An O atom (bonded to 2 Ga and 1 Zn; to 1 Ga and 3 Zn without the defect; 3.47 Å from the defect) at an O vacancy holding one H (charge +1; as H on metal; the missing O was bonded to 1 Ga and 3 Zn; nearest metals Zn at 1.7 Å, Zn at 2.3 Å, Zn at 2.5 Å, Zn at 2.6 Å and Ga at 3.3 Å) in amorphous gallium-zinc oxide (1:2 Ga:Zn) was studied in HSE06 on r2SCAN geometries (remark: such values missed their lab check; a learned potential made the glass; includes a lasting rearrangement of the glass), where its ¹⁷O quadrupolar coupling constant C_Q equals 2.65 MHz.

Within LAK on r2SCAN geometries, an O atom (of a hydroxyl; neighbours Ga at 1.88 Å (which has 4 O), Ga at 1.95 Å (5 O); H at 1.011 Å; 1.01 Å from the defect) at interstitial H (charge +1; as a hydroxyl; nearest metals Ga at 2.3 Å, Ga at 2.5 Å, Ga at 2.5 Å, Ga at 2.9 Å and Zn at 3.0 Å) in amorphous 2:3:1 indium-gallium-zinc oxide (remark: such values missed their lab check; a learned potential made the glass; includes a lasting rearrangement of the glass) is found to have a ¹⁷O quadrupolar coupling constant C_Q of 5.73 MHz and a quadrupole asymmetry parameter η of 0.29.

Within LAK on r2SCAN geometries, an O atom (bonded to 3 Ga; 2.85 Å from the defect) at interstitial H (charge -1; as H on metal; nearest metals Zn at 1.6 Å, Ga at 1.9 Å, Ga at 2.9 Å, Ga at 2.9 Å and Ga at 3.0 Å) in amorphous gallium-zinc oxide (2:1 Ga:Zn) (remark: such values missed their lab check; a learned potential made the glass; usually not the lowest form at this charge) is found to have a ¹⁷O quadrupolar coupling constant C_Q of 4.88 MHz.

An O atom (bonded to 2 In and 2 Zn at 1.96 to 2.30 Å) in amorphous 5:1:6 indium-gallium-zinc oxide (defect-free, quenched sample 6) was studied in r2SCAN with semicore states (remark: such values missed their lab check; a learned potential made the glass), where its ¹⁷O quadrupolar coupling constant C_Q equals -3.40 MHz.

An O atom (bonded to 4 In; 3.44 Å from the defect) at an O vacancy holding one H (charge -1; as H on metal; the missing O was bonded to 4 In; nearest metals In at 1.7 Å, In at 2.4 Å, In at 2.5 Å, In at 2.5 Å and Zn at 2.8 Å) in amorphous indium-zinc oxide (2:1 In:Zn) was studied in DFT (r2SCAN) (remark: such values missed their lab check; a learned potential made the glass; it may ionize in a larger cell; metals trap two of the electrons, and in HSE06 such forms are almost never as stable as charge +1; includes a lasting rearrangement of the glass), where its ¹⁷O quadrupolar coupling constant C_Q equals -2.43 MHz and its quadrupole asymmetry parameter η equals 0.64.

An O atom (bonded to 3 Ga at 1.86 to 1.93 Å) in amorphous indium-gallium oxide (1:5 In:Ga) (defect-free, quenched sample 6) was studied in r2SCAN with semicore states (remark: such values missed their lab check; a learned potential made the glass), where its ¹⁷O quadrupolar coupling constant C_Q equals 5.66 MHz.

Within DFT (r2SCAN), an O atom (bonded to 3 In; 1.67 Å from the defect) at interstitial H (charge +1; as a hydroxyl; nearest metals In at 2.3 Å, In at 2.6 Å, In at 2.7 Å, In at 2.7 Å and Ga at 3.0 Å) in amorphous indium-gallium oxide (2:1 In:Ga) (remark: such values missed their lab check; a learned potential made the glass) is found to have a ¹⁷O quadrupolar coupling constant C_Q of 4.46 MHz and a quadrupole asymmetry parameter η of 0.27.

An O atom (bonded to 2 In and 2 Zn; 3.07 Å from the defect) at an O vacancy with one H 3.6 Å away (charge -1; as H on metal; the missing O was bonded to 3 In and 1 Zn; the metals nearest to the vacant site are In at 1.7 Å, In at 2.0 Å, In at 2.3 Å, In at 3.5 Å and In at 3.9 Å) in amorphous 10:1:1 indium-gallium-zinc oxide was studied in HSE06 on r2SCAN geometries (remark: such values missed their lab check; a learned potential made the glass; it may ionize in a larger cell; metals trap two of the electrons, and in HSE06 such forms are almost never as stable as charge +1), where its ¹⁷O quadrupolar coupling constant C_Q equals 1.18 MHz.

An O atom (bonded to 1 Ga and 3 Zn; 3.06 Å from the defect) at an O vacancy holding one H (charge +1; as H on metal; the missing O was bonded to 1 Ga and 2 Zn; nearest metals Zn at 1.7 Å, Zn at 2.0 Å, Ga at 2.9 Å, Ga at 3.0 Å and Ga at 3.4 Å) in amorphous gallium-zinc oxide (1:1 Ga:Zn) was studied in DFT (r2SCAN) (remark: such values missed their lab check; a learned potential made the glass), where its ¹⁷O quadrupolar coupling constant C_Q equals 3.75 MHz and its quadrupole asymmetry parameter η equals 0.63.

An O atom (neighbours Ga at 1.86 Å (which has 4 O), In at 2.11 Å (5 O), In at 2.11 Å (5 O); 2.7 Å from the defect) at an O vacancy holding two H (charge 0; as two H on metals; the missing O was bonded to 2 In, 1 Ga and 1 Zn; nearest metals In at 2.0 Å, Ga at 2.3 Å, Zn at 2.6 Å, In at 2.6 Å and Zn at 3.5 Å) in amorphous InGaZnO4 of low density (4.75 g/cm³) was studied in HSE06 on r2SCAN geometries (remark: such values missed their lab check; a learned potential made the glass; includes a lasting rearrangement of the glass), where its ¹⁷O quadrupolar coupling constant C_Q equals 5.63 MHz and its quadrupole asymmetry parameter η equals 0.56.

Within r2SCAN with semicore states, an O atom (bonded to 3 In and 1 Zn at 2.02 to 2.39 Å) in amorphous 2:1:3 indium-gallium-zinc oxide (defect-free, quenched sample 5) (remark: such values missed their lab check; a learned potential made the glass) is found to have a ¹⁷O quadrupolar coupling constant C_Q of 2.92 MHz.

Within DFT (r2SCAN), an O atom (bonded to 4 In; 3.94 Å from the defect) at an O vacancy (charge 0; the missing O was bonded to 3 In; nearest metals In at 1.8 Å, In at 1.9 Å, In at 2.2 Å, Zn at 3.4 Å and Zn at 3.5 Å) in amorphous indium-zinc oxide (5:1 In:Zn) (remark: such values missed their lab check; a learned potential made the glass; it may ionize in a larger cell; includes a lasting rearrangement of the glass) is found to have a ¹⁷O quadrupolar coupling constant C_Q of -2.95 MHz and a quadrupole asymmetry parameter η of 0.64.

An O atom (bonded to 1 In and 2 Ga; 3.83 Å from the defect) at an O vacancy (charge 0; the missing O was bonded to 3 Ga; nearest metals Ga at 1.4 Å, Ga at 1.6 Å, Ga at 2.3 Å, In at 3.2 Å and In at 3.7 Å) in amorphous In-Ga oxide (In:Ga = 1:2) was studied in HSE06 on r2SCAN geometries (remark: such values missed their lab check; a learned potential made the glass; includes a lasting rearrangement of the glass), where its ¹⁷O quadrupolar coupling constant C_Q equals 5.41 MHz.

An O atom (bonded to 4 In; 3.76 Å from the defect) at interstitial H (charge -1; as a hydroxyl; nearest metals In at 2.6 Å, In at 2.7 Å, In at 2.7 Å, In at 2.8 Å and In at 2.9 Å) in amorphous-phase In2O3 was studied in DFT (r2SCAN) (remark: such values missed their lab check; a learned potential made the glass; it may ionize in a larger cell; metals trap two of the electrons, and in HSE06 such forms are almost never as stable as charge +1; includes a lasting rearrangement of the glass), where its ¹⁷O quadrupolar coupling constant C_Q equals 2.75 MHz and its quadrupole asymmetry parameter η equals 0.56.

Within HSE06 on r2SCAN geometries, an O atom (bonded to 1 In and 2 Ga; 3.20 Å from the defect) at an O vacancy (charge 0; the missing O was bonded to 2 In and 2 Zn; nearest metals Zn at 1.4 Å, In at 1.8 Å, Zn at 2.3 Å, In at 3.1 Å and Zn at 3.2 Å) in amorphous In-Ga-Zn oxide (In:Ga:Zn = 1:3:2) (remark: such values missed their lab check; a learned potential made the glass) is found to have a ¹⁷O quadrupolar coupling constant C_Q of 4.75 MHz.

Within HSE06 on r2SCAN geometries, an O atom (bonded to 3 Ga; to 4 Ga without the defect; 2.45 Å from the defect) at an O vacancy with one H 2.4 Å away (charge -1; as H on metal; the missing O was bonded to 4 Ga; the metals nearest to the vacant site are Ga at 1.2 Å, Ga at 1.5 Å, Ga at 3.2 Å, Ga at 3.4 Å and Ga at 3.4 Å) in amorphous-phase Ga2O3 (remark: such values missed their lab check; a learned potential made the glass; metals trap two of the electrons) is found to have a ¹⁷O quadrupolar coupling constant C_Q of 5.50 MHz.

An O atom (bonded to 2 In, 1 Ga and 1 Zn; 2.69 Å from the defect) at interstitial H (charge +1; as a hydroxyl; nearest metals In at 2.7 Å, Zn at 2.7 Å, Zn at 2.8 Å, In at 2.8 Å and In at 2.9 Å) in amorphous In-Ga-Zn oxide (In:Ga:Zn = 4:1:1) was studied in HSE06 on r2SCAN geometries (remark: such values missed their lab check; a learned potential made the glass), where its ¹⁷O quadrupolar coupling constant C_Q equals -3.23 MHz.

An O atom (bonded to 1 In and 3 Zn; 3.09 Å from the defect) at an O vacancy (charge 0; the missing O was bonded to 3 In and 2 Zn; nearest metals Zn at 1.6 Å, In at 1.9 Å, In at 2.4 Å, Zn at 2.4 Å and In at 2.7 Å) in amorphous indium-zinc oxide (1:2 In:Zn) was studied in LAK on r2SCAN geometries (remark: such values missed their lab check; a learned potential made the glass; includes a lasting rearrangement of the glass), where its ¹⁷O quadrupolar coupling constant C_Q equals -1.75 MHz.

An O atom (bonded to 2 Ga and 1 Zn; 3.68 Å from the defect) at an O vacancy holding one H (charge -1; as H on metal; the missing O was bonded to 2 Ga and 2 Zn; nearest metals Zn at 1.6 Å, Ga at 1.8 Å, Ga at 2.1 Å, Zn at 2.2 Å and Ga at 3.2 Å) in amorphous gallium-zinc oxide (5:1 Ga:Zn) was studied in HSE06 on r2SCAN geometries (remark: such values missed their lab check; a learned potential made the glass; metals trap two of the electrons), where its ¹⁷O quadrupolar coupling constant C_Q equals 5.53 MHz.

Within LAK on r2SCAN geometries, an O atom (bonded to 2 In and 2 Zn; 3.16 Å from the defect) at interstitial H (charge -1; as H on metal; nearest metals Zn at 1.6 Å, In at 1.9 Å, Ga at 2.5 Å, Ga at 3.0 Å and Ga at 3.4 Å) in amorphous In-Ga-Zn oxide (In:Ga:Zn = 1:1:2) (remark: such values missed their lab check; a learned potential made the glass; usually not the lowest form at this charge; includes a lasting rearrangement of the glass) is found to have a ¹⁷O quadrupolar coupling constant C_Q of -2.66 MHz.

Within DFT (r2SCAN), an O atom (bonded to 2 In, 1 Ga and 1 Zn; 2.46 Å from the defect) at interstitial H (charge +1; as a hydroxyl; nearest metals Zn at 2.4 Å, In at 2.7 Å, In at 2.8 Å, Zn at 2.9 Å and Ga at 3.2 Å) in amorphous 1:4:1 indium-gallium-zinc oxide (remark: such values missed their lab check; a learned potential made the glass) is found to have a ¹⁷O quadrupolar coupling constant C_Q of -2.76 MHz and a quadrupole asymmetry parameter η of 0.47.

Within LAK on r2SCAN geometries, an O atom (bonded to 3 In and 1 Ga; 2.71 Å from the defect) at an O vacancy holding two H (charge 0; as two H on metals; the missing O was bonded to 3 In and 1 Ga; nearest metals In at 2.1 Å, Ga at 2.2 Å, In at 2.3 Å, In at 2.4 Å and In at 3.3 Å) in amorphous In-Ga oxide (In:Ga = 3:1) (remark: such values missed their lab check; a learned potential made the glass) is found to have a ¹⁷O quadrupolar coupling constant C_Q of 1.70 MHz.

Within DFT (r2SCAN), an O atom (bonded to 1 In and 3 Zn; 3.51 Å from the defect) at an O vacancy (charge +2; the missing O was bonded to 4 Zn; nearest metals Zn at 1.9 Å, Zn at 2.1 Å, Zn at 2.4 Å, Zn at 2.9 Å and Zn at 2.9 Å) in amorphous In-Zn oxide (In:Zn = 1:3) (remark: such values missed their lab check; a learned potential made the glass) is found to have a ¹⁷O quadrupolar coupling constant C_Q of -2.44 MHz and a quadrupole asymmetry parameter η of 0.55.

Within HSE06 on r2SCAN geometries, an O atom (bonded to 1 In and 3 Zn; 3.27 Å from the defect) at interstitial H (charge +1; as a hydroxyl; nearest metals Zn at 2.4 Å, Zn at 2.4 Å, Zn at 2.4 Å, Zn at 2.6 Å and In at 2.7 Å) in amorphous In-Ga-Zn oxide (In:Ga:Zn = 1:1:4) (remark: such values missed their lab check; a learned potential made the glass; includes a lasting rearrangement of the glass) is found to have a ¹⁷O quadrupolar coupling constant C_Q of 3.37 MHz.